DFT results

[r2SCAN+SOC] AuAg3 [P63/mmc, No. 194]: computed band gap = 0.0 eV
[LDA] Al2GaScN4 [Cmmm, No. 65], (100) biaxial strain, ε = +1%: computed smallest direct gap = 2.180 eV
[PBEsol] Nb3Hg [Pm-3n]: lowest optical phonon at the zone centre (negative if imaginary) = 74.33 cm⁻¹
[RPA@PBEsol] Al3Fe4Ge [Im-3m, No. 229] (remark: doubtful: it includes the strain energy of another functional's geometry): energy of mixing from FeAl and FeGe in the Pm-3m structure = -29.71 meV/atom